cubic FeCo [No. 221] by BLYP → net magnetization 2.2 μB/atom [lab value: saturation moment per atom = 2.42 μB (ordered alloy)]
SnSiS2Se2, sheet by r²SCAN+D3(BJ) (remark: doubtful) → electron affinity χ 5.7 eV
orthorhombic TeMoO6 [No. 25] by PET-OMat-S (machine-learned potential) → min. optical phonon freq. at Γ (imag. as negative) -275.6 cm-1
rhombohedral ordered Ba0.2Sr0.8 [No. 166] by r2SCAN → DOS within ~0.2 eV of E_F 1.312 states/eV per atom
trigonal V2YLaO6 [No. 164] by PBEsol → formation energy per atom -2.8 eV per atom
monoclinic Ge2HfN4 [No. 6] by PBEsol → electron band mass 0.30 m0
monoclinic ordered Sr0.5Ca0.5Ni2As2 [No. 12] by SevenNet-0 (machine-learned potential) → volume 17 Å³/atom
ReVS4, two-dimensional (2D) nanosheet, uniaxial strain ε_xx = +1.5%, x ∥ shortest lattice vector by optB88-vdW → total energy per atom referenced to zero strain 2.469 meV per atom, 2D uniaxial stress σ (positive in tension) 1.826 N/m
monoclinic BiAgNI [No. 6], at 1.5 GPa by PET-OMat-S (machine-learned potential) → volume 24 Å³/atom
monoclinic CoHg4O5 [No. 12] by PBE+U → volume 16 Å³/atom
monoclinic Ti6C5N [No. 12] by LDA → cell length a 5.199 Å, lattice constant b 9.008 Å, c 5.199 Å, mass per unit volume 5.227 g/cm3, average nearest-neighbour interatomic distance 2.119 Å, interaxial angle β in the conventional cell 109.5 °
trigonal AlGa2PAs2 [No. 156], +2.4% [0001] uniaxial strain, lateral dimensions fixed by PW91 → calculated band gap E_g 0.6 eV
tetragonal TiPbO3 [No. 99], -1% biaxial strain parallel to (110) by PBEsol → total energy per atom referenced to zero strain 1.836 meV per atom, mean in-plane normal stress in the tension-positive convention -2.051 GPa
Mn6RuPtN2 [P4/mmm], +2% biaxial strain in the (110) plane by SevenNet-0 (machine-learned potential) → volume 12 Å³/atom
orthorhombic ordered ZnSe0.2Te0.8 [No. 44] by PBEsol → volume 27 Å³/atom
tetragonal EuGd4GeSi2 [No. 140] by PBE+U → formation energy per atom -0.6 eV per atom